Calculated properties

When SnPt2Se6 [C2/m] (+0.5% uniaxial strain along [010]) is calculated with r2SCAN+D3(BJ), the directional harmonic mean hole mass ⟨1/mh*⟩⁻¹ is 0.471 m_e, the strain energy per atom is 0.239 meV atom⁻¹ and the uniaxial stress (+ tensile, − compressive) is 0.652 GPa.
We ran DFT-PBEsol on FeIn2 [Fddd] (remark: not the ground state) and found that its net magnetization is 0.61 μB/atom.
When Mn3Cu11 [C2/m] is calculated with DFT-PBEsol, the ΔHf is 0.08 eV per atom.
We ran PET-OMat-S (machine-learned potential) on HfTa2NbC3 [R3m] and found that its incompressibility is 231 GPa.